First-principles data

## orthorhombic Nb1 O4 Ti1 (Imm2)
GGA-PBEsol results
cell length a: 3.904 Å
b lattice parameter: 6.094 Å
c-axis lattice parameter: 9.021 Å
ρ_calc: 3.169 g cm⁻³
mean distance to the closest neighbouring atom: 1.886 Å
minimum interatomic distance: 1.829 Å

## CsKF2 (P4/mmm)
WC results
electron band mass: 0.48 m_e

## CoNiSi4 (I41/amd), (110) surface, 7.6 Å film
GGA-PBEsol results
work function Φ: 5.05 eV

## rhombohedral C2 Ta1 V1 (R3̄m), (112̄0)-oriented surface, 6.2 Å thick
r²SCAN results
DOS near EF (about ±0.2 eV): 0.522 states/eV per atom

## orthorhombic Mo1 Ta1 W1 (Fmm2), (100)-oriented surface, 4.8 Å thick
GGA-PBEsol results
surface formation energy: 3.78 J/m^2

## SnGeSSe (R3m), (11-20) surface, 8.0 Å film
GGA-PBE results
remark: doubtful: it includes the strain energy of another functional's geometry
surface formation energy: 0.29 J/m^2

## Zn3CdCl6Br2 (P3m1)
PBE+D3 results
directionally averaged hole effective mass (harmonic mean): 0.895 m_e

## trigonal Mo1 Se1 Te3 W1 (P3m1), As_Te (site 2 of 3), substitution level 1/12
PBE0 results
calculated largest gap near EF: 0.609 eV
calculated ε(lowest unoccupied) − ε(highest occupied): 0.000 eV